beta-Si3N4, C_Si–C_N center, charge 0, Cs symmetry, local vibrational mode: the 3rd highest of 3, in a phonon gap
functional: r2SCAN
remark: its lab check passed, but had no case like this; may lie within the host's longitudinal optical band
harmonic frequency ω: 763 cm⁻¹
mode wavenumber in the harmonic approximation (one N 1.55 Å from the defect's C labelled as ¹⁵N rather than ¹⁴N): 755 cm⁻¹

amorphous HfO2 with 6.7 OH groups/nm², N atom (in C8H25HfN4; bonded to 2 C and Hf; one of 2 alike) of reacted Hf(NMe2)4 (turned into C8H25HfN4 (with H from the slab, on Hf and O)), surface coverage 0.84 nm⁻²
functional: r2SCAN on r2SCAN+rVV10 geometries
remark: one small patch, and a learned potential made the glass; other products may be lower
ground-state q_Bader(N): -1.31 e
final-state partial charge on N from Bader analysis, including the charge of the core hole: -1.20 e
screening electrons gained by the adsorbate with the core hole (Bader count, which overstates charge transfer): 0.13

SiCl4 on α-cristobalite SiO2(101) with 4.9 Cl/nm², not dissociated, surface concentration 0.61E14 cm-2
functional: r2SCAN+rVV10
shortest nonbonded Cl···Cl distance between adsorbate and surface: 3.44 angstrom
largest adsorption-induced change in Si-Cl bond length: -0.002 angstrom

polar orthorhombic (Pca21) ZrO2 with Te on 12.5% of the cation sites, stress-free, one quasi-random Zr28Te4O64 cell, single domain, axis 1 the long one and 3 along the polarization as counted from fluorite
functional: r2SCAN+rVV10
remark: not checked against measurements
elastic tensor component C44: 87 GPa
elastic tensor component C55: 89 GPa
elastic tensor component C66: 109 GPa

I-covered Ir(111) at a coverage of 1.3 I atoms/nm², starting from the clean surface, cell area 0.76 nm²
functional: r2SCAN+rVV10
broken back-bond count per simulation cell: 0.0

gaseous NbOBr3, name: tribromooxoniobium
functional: binary-encounter-Bethe (BEB) theory on Hartree-Fock orbitals with an ωB97M-V threshold
remark: not checked against measurements; Hartree-Fock's electronic state may differ from DFT's
total EI cross section (12 eV): 0.139 Å²
total EI cross section (15 eV): 2.01 Å²
total EI cross section (20 eV): 6.05 Å²
total EI cross section (30 eV): 11.0 Å²
total EI cross section (50 eV): 14.8 Å²
total EI cross section (70 eV): 15.5 Å²

(0001)-oriented α-Al2O3 with its surface hydroxylated to 15.3 bridging OH per nm², Ti atom (bonded to 4 O, and to O of the surface) of intact adsorbed Ti(OiPr)4, surface coverage 0.73 nm⁻²
functional: r2SCAN on r2SCAN+rVV10 geometries
ground-state q_Bader(Ti): 2.27 e

isolated Al_ad on H:Si(100)-(2×1) (one Si–H bond per dimer atom)
functional: HSE06//r2SCAN+rVV10
remark: the same calculation in r2SCAN+rVV10 missed its lab check on barriers; may depend on the cell and k-mesh
minimum activation energy for surface diffusion by hopping: 0.101 eV

F adatom on free-standing monolayer h-BN
functional: r2SCAN+rVV10+SOC
remark: depends on the cell's size; the conduction band edge is a weakly bound state; such values missed their lab check
E_c − ε(+1/0): 5.70 eV

CuAl (space group C2/m), (110) surface, outer planes as cut: Cu/Al/Cu/Al at depths of 0.0/0.2/0.6/1.0 Å, axes: 12.1 × 4.1 × 6.9 Å
functional: r2SCAN+rVV10//rev-vdW-DF2
remark: not checked against measurements
surface energy σ (at mid-range chemical potentials): 1.92 J/m2

zinc-blende BP (space group F-43m), interstitial C
functional: HSE06
remark: a lower state may be missing; this method missed its lab check
highest stable charge state: 1 e
lower limit of the stable charge states: -1 e

TaN (space group #187), self-supporting film (orientation (0001), thickness 0.72 nm), thickness 5 atomic layers, two Ta-terminated surfaces, plus an ordered top-side O adlayer, areal density 6.7 at./nm², T = 300 K, I ∥ [11-20]
functional: RPBE on rescaled r2SCAN geometries
remark: not checked against measurements; a slightly lower magnetic state may exist
G_ball/W: 7.63 G₀/nm
ballistic conductance per unit area: 0.812 ×10¹⁵ S/m²
ratio of ballistic conductance per cross-sectional area to that of the bulk: 19.6
conductivity relative to bulk at the same constant relaxation time: 17.9